Calculated properties

According to r2SCAN+rVV10, I4$_1$/amd YSi$_2$(001) on Fm$\bar{3}$m PtSn$_2$(111) has a work of separation of 1.29 J/m², a shortest distance across of 2.50 Å and a contact potential of 0.21 eV.
According to r2SCAN+rVV10 with HSE06 band edges, Pm$\bar{3}$m Cu$_3$Au(111) on top of R$\bar{3}$ In$_6$WO$_{12}$(0001) (remark: this method failed a lab check: a barrier's change between two metals on one substrate) has an electron barrier of 0.27 eV and a hole barrier of 3.45 eV.